{"formula": "perovskite potassium copper fluoride", "sg": "I4/mcm", "xc": "revPBE", "remark": "the highest polar mode's", "long-wavelength transverse optical (TO) phonon frequency [cm^-1]": 464}
{"formula": "tetragonal bismuth oxychloride", "sg": "P4/nmm", "xc": "HSEsol", "remark": "the highest polar mode's", "long-wavelength transverse optical (TO) phonon frequency [cm^-1]": 504}